orthorhombic Sb<sub>2</sub>Se<sub>3</sub> (Pnma), Ni<sub>i</sub> defect; HSE; d<sub>NN</sub>(Ni–Se) at q = +3 2.39 Å; d<sub>NN</sub>(Ni–Se) at q = +1 2.39 Å; d<sub>NN</sub>(Ni–Se) at q = 0 2.30 Å
monoclinic As<sub>2</sub>Se<sub>3</sub>, Ni<sub>As</sub> defect, on the 4e site with 3 Se neighbours at a mean 2.42 Å; DD-RSH-CAM (remark: this charge state isn't settled); d<sub>NN</sub>(Ni–Se) at q = +1 2.40 Å; nickel displacement from the lattice site in the +1 charge state 0.30 Å; d<sub>NN</sub>(Ni–Se) at q = 0 2.43 Å; nickel displacement from the lattice site in the 0 charge state 0.46 Å; d<sub>NN</sub>(Ni–Se) at q = -1 2.46 Å; nickel displacement from the lattice site in the -1 charge state 0.37 Å
ordered Mg<sub>0.5</sub>Zn<sub>0.5</sub>Se (P-4m2), Ni<sub>i</sub> defect, an ordered alloy; r2SCAN+rVV10; d<sub>NN</sub>(Ni–Se) at q = +2 2.36 Å; d<sub>NN</sub>(Ni–Se) at q = +1 2.28 Å